Calculated properties

B₂Hf (space group P6/mmm), La impurity, rich limits from the elemental reference phases or the onset of spontaneous vacancy formation, neglecting secondary compound phases by optB86b-vdW on r2SCAN geometries (remark: the same calculation in r2SCAN missed its lab check; may not be converged with the cell's size; this route is in doubt) -> Q (V_Hf mechanism, equilibrium, Hf-rich, from the most stable site) 10.99 eV, B-rich equilibrium activation enthalpy of diffusion via V_Hf, with its most stable site as the zero of energy 7.87 eV